DFT results

At the PET-MAD-S 1.6 (machine-learned potential) level, a neutral cadmium antisite on the mercury site (site 2 of 3) in monoclinic Cd2Hg3STe4 in Cm, monoclinic (30-atom host supercell, chemical potentials taken from the elemental phases) shows an E_form of -0.75 eV. According to LDA, tetragonal Ir4Rh5 in I4/mmm, tetragonal has a computed band gap of 0.00 eV. According to HSE06, tetragonal NbNiGe in I4/mmm, tetragonal has a DOS within ~0.4 eV of EF of 0.478 states/eV per atom. At the PBEsol level, orthorhombic Ba7YAu2Ga2 in Imma, orthorhombic (widely separated impurity pair) shows a DOS within ~0.4 eV of EF of 0.953 states/eV per atom. According to LDA, CoCuAl2 in Fm-3m has a DOS within ~0.2 eV of EF of 0.514 states/eV per atom and a mean Fermi velocity ⟨vF⟩ of 5.552 10⁵ m/s. At the rVV10 level, trigonal ZrMoSeTe3 in P3m1, trigonal shows a DOS within ~0.4 eV of EF of 0.416 states/eV per atom. According to r2SCAN, HfCuGa in P-62m has a ΔHf of -0.43 eV/atom. At the HSEsol level, the tetragonal Ta4NiP (101) surface in P4/mcc, tetragonal (film thickness 3.8 Å) (remark: doubtful: it includes the strain energy of another functional's geometry) shows a surface energy σ of 2.71 J/m2. At the TM level, trigonal KAgReBr6 in P312, trigonal (remark: doubtful: it includes the strain energy of another functional's geometry) shows a ΔHf of -0.74 eV/atom. According to PBEsol+DMFT, orthorhombic Fe3CoPtNi3 in Pmm2, orthorhombic has a maximum PM-phase persistent d-shell moment of 2.504 μB and a largest instantaneous d-shell magnetic moment of 2.741 μB. At the PBEsol level, a neutral missing oxygen atom (1-fold site) in trigonal SrHfV2O8 in P-3m1, trigonal (36-atom host supercell, chemical potentials taken from the elemental phases) shows an E_form of 4.72 eV. According to r2SCAN, Cd substituting for Al (next to 6 Al, 4 Pt and 4 Rh) in RhPtNiAl3 in P4mm (1 in 12) (remark: doubtful: two programs disagree under PBEsol) has a length of lattice vector c of 9.343 Å. According to rev-vdW-DF2, rhombohedral ordered Ta0.75Nb0.25S2 in R3m, rhombohedral has a ΔHf of -1.20 eV/atom. At the HSE06 level, a cadmium dopant on a thallium site in tetragonal LiTlSe2 in I-42d, tetragonal (1 out of 8) shows a computed maximum bandgap in the neighbourhood of the Fermi energy of 1.627 eV and a computed HOMO-LUMO energy gap ΔEHL of 0.000 eV. According to PET-OMat-S (machine-learned potential), a silver dopant on a copper site (site 4 of 4) in monoclinic Mo3Cu4Al4 in Cm, monoclinic (1 out of 12) has a substitution energy of 0.73 eV. According to r2SCAN, a tin dopant on an aluminum site in rhombohedral CaScAu4Al2 in R-3m, rhombohedral (1 out of 8) has an a of 4.563 Å, a length of lattice vector c of 25.88 Å, a doped-site bond distance d_avg, averaged over the 6 nearest neighbours of 2.901 Å and a lattice volume change on a per-atom basis of 1.031 %.